Simulation summary

freestanding (011)-oriented HfO2 thin film 8 cation layers thick, cut from the ferroelectric orthorhombic Pca2_1 phase, polar axis ∥ c, biaxial strain ε = +1.5%, 1 × (OH⁻ on the +P face, H⁺ on the −P face) added per 38 Å² surface cell | r2SCAN+rVV10 (remark: not checked against measurements) | layer-resolved ECoN, cation layer 7 from the positive (P+) polar surface: 6.8 | layer-resolved ECoN, cation layer 8 from the positive (P+) polar surface: 5.3